Calculated properties

Compound; Case; Functional; Remark; Result
decomposition of surface-bound MoOCl₃ to surface-bound MoCl₃ and O on Mo(110) already carrying 10.7 O adatoms per nm²; surface cell area 1.12 nm²; harmonic transition-state theory on r²SCAN+rVV10//rev-vdW-DF2; "the same calculation in rev-vdW-DF2 missed its lab check on clean surfaces' barriers; the layer has a lower arrangement that the search missed; the barrier may be far too high, as the path may not begin at the reactant's lowest pose; the layer rearranges into a higher form than its reference, and a lower one may exist; only an estimate, as no saddle converged; may be too fast, as any rise to the separated fragments isn't counted"; log10 of the reaction probability per collision from the gas (300 °C, if the layer doesn't block it) 0.0
reaction Ru(cymene)(tmm)* → Ru(cyclo[C(CH(CH3)2)CHCHC(CH2)CHCH])(tmm)* + H* on Ru(0001) precovered with 7.5 CO per nm²; 1.59 nm² cell, cymene: p-cymene, tmm: trimethylenemethane; harmonic transition-state theory on r²SCAN+rVV10//rev-vdW-DF2; "the same calculation in rev-vdW-DF2 missed its lab check on clean surfaces' barriers; any barrier to entering the layer is left out; may be too fast, as any rise to the separated fragments isn't counted"; log10 of the reaction probability per collision from the gas (300 °C, if the layer doesn't block it) 0.0
the reaction IrF6* → IrF5* + F* on Ir(211) precovered with 3.7 Si per nm²; 1.09 nm² cell; harmonic transition-state theory on optB88-vdW//rev-vdW-DF2; "the same calculation in rev-vdW-DF2 missed its lab check on clean surfaces' barriers; may be too fast, as any rise to the separated fragments isn't counted; further bonds break past the saddle"; log10 of the reaction probability per collision from the gas (300 °C) 0.0
HCOOH* → HCOO* + H* on Rh(111) with 2.5 Me-amd per nm²; 1.57 nm² cell, Me-amd: N,N'-dimethylacetamidinate; harmonic transition-state theory on r²SCAN+rVV10//rev-vdW-DF2; "the same calculation in rev-vdW-DF2 missed its lab check on clean surfaces' barriers; any barrier to entering the layer is left out; the slab's lower magnetic state isn't used"; log10 of the reaction probability per collision from the gas (300 °C, if the layer doesn't block it) 0.0